Computed values

r2SCAN meta-GGA run on B1 scandium monoselenide, (110) facet, d_slab = 3.8 Å finished: surface energy = 0.86 J/m²
r²SCAN+SOC run on Ir3Cu4Al3 (P2/m), (100) surface, 22.5 Å film (remark: doubtful: the cells may differ in a second way, such as a distortion that only some of them made, so their differences needn't come from the stated change) finished: density of states within about 0.2 eV of the Fermi level = 0.428 states/eV per atom
vdW-DF3-opt1 run on AlB2-type tantalum diboride, Br(B), 1 out of 16 (remark: doubtful: it includes the strain energy of another functional's geometry) finished: substitution energy = 8.40 eV
PET-MAD-S 1.6 (machine-learned potential) run on Zr2AuZn (P4/mmm), (110) surface, 6.6 Å film finished: surface energy = 1.69 J/m²
HSE06 hybrid DFT run on GaAl4PAs4 (Imm2), (010) surface, 10.0 Å film finished: computed smallest direct gap = 2.074 eV
r2SCAN meta-GGA run on Sr3Zn6Ga3Pb2Ge (Fmm2) finished: density of states within about 0.4 eV of the Fermi level = 0.254 states/eV per atom, energy of mixing from SrZn2GaGe and SrZn2GaPb in the I4mm structure = 4.371 meV/atom
HSE06 hybrid DFT run on Ca2PdAu (Cmmm) finished: bulk modulus = 51 GPa
SCAN run on W3MoSe3Te5 (Cm) finished: computed widest gap near the Fermi level = 0.950 eV, computed gap between filled and empty levels = 0.950 eV
optB88-vdW run on CoAl5 (P-3m1) finished: net magnetic moment = 0.08 μB per atom
r2SCAN meta-GGA run on Hf2Pt9Ga (P4/mmm), Ga(Pt)^{×} (site 2 of 4), calculated in a cell of 24 atoms finished: mean outward shift of the defect site's first shell of neighbours = 0.005 Å, largest shift of a host atom = 0.089 Å
HSE06 hybrid DFT run on Rb2KAs (P63/mmc), H(i)^{×}, calculated in a cell of 32 atoms finished: computed widest gap near the Fermi level = 0.764 eV, computed gap between filled and empty levels = 0.000 eV
CAM-B3LYP run on alpha-Ga4GeO8, S(O) (next to 1 Ga and 2 Ge), 1 out of 24 finished: computed widest gap near the Fermi level = 6.828 eV, computed gap between filled and empty levels = 6.828 eV